compound	symmetry	case	method	result	experiment
HKNaP	P3m1	-	r²SCAN	computed smallest direct gap 1.883 eV	-
La2TaNbO8	C2	-1.6% biaxial strain in the (100) plane	SCAN	computed smallest direct gap 4.405 eV	-
Na3AlF6	I4/mmm	at 10 GPa	DD-PBE0	computed smallest direct gap 12.10 eV	-
ZrTiSe2H2Br2	R3m	-0.75% biaxial strain in the (0001) plane	DFT-LDA	computed smallest direct gap 1.296 eV	-
S4TeZr	P2/m	-	MN12-SX	computed smallest direct gap 1.610 eV	-
GeCN2	P63/mmc	-	r²SCAN+rVV10	computed smallest direct gap 1.347 eV	-
In2GaBNP3	P1	-	GW (G0W0@r²SCAN)	computed smallest direct gap 0.700 eV	-
HgMgTe2	Pmn2_1	-	TPSSh	computed smallest direct gap 1.289 eV	-
AsNa2SbZn2	P-4m2	-	HSE	computed smallest direct gap 0.537 eV; orientationally averaged effective hole mass (harmonic average) 0.106 m0	-
GaAl3SbAs3	P3m1	+2.4% biaxial strain in the (0001) plane	HSE	computed smallest direct gap 0.529 eV; energy relative to the unstrained structure 12.97 meV per atom; mean in-plane stress (negative in compression) 3.425 GPa	-
YSc2In2N5	R3m	+1.5% uniaxial strain along [0001]	r²SCAN+rVV10	computed smallest direct gap 2.003 eV	-
θ-Al2O3	C2/m	+2.25% shear strain between [100] and [010]	mBJ	computed smallest direct gap 6.890 eV	unstrained Al2O3 (α (sapphire), R-3c): band gap 8.8 eV
CsYCdCl6	P312	on the lattice of CsScCdCl6	LMBJ	computed smallest direct gap 6.106 eV	-
C2As2Te3	Pnma	-	HSE	computed smallest direct gap 0.650 eV	-
BiCl6Rb	R-3m	lattice parameters set to CsBiCl6 values	HSEsol	computed smallest direct gap 1.924 eV	-
C9H6AuClN3PS3	P-1	at 6 gigapascals	HISS	computed smallest direct gap 3.940 eV; orientationally averaged effective hole mass (harmonic average) 1.244 m0	-